First-principles data

Q: What does r2SCAN give for YGa6Al (P4/mmm, #123)?
A: The nearest-neighbour Ga–Al distance is 2.80 Å, the nearest-neighbour Ga–Ga distance is 2.81 Å and the nearest-neighbour Y–Ga distance is 3.05 Å.

Task: estimate the r2SCAN result for CoCu3In6 (P3m1).
Answer: nearest-neighbour Co–In distance 2.58 Å and nearest-neighbour Cu–In distance 2.64 Å

Task: estimate the r2SCAN result for Rh5Ga4Sn (P4/mmm, #123).
Answer: nearest-neighbour Rh–Ga distance 2.59 Å and nearest-neighbour Rh–Sn distance 2.83 Å

Q: What does r2SCAN give for Pd14ZnAl (P4/mmm, #123)?
A: The nearest-neighbour Pd–Al distance is 2.70 Å, the nearest-neighbour Pd–Pd distance is 2.70 Å and the nearest-neighbour Pd–Zn distance is 2.71 Å.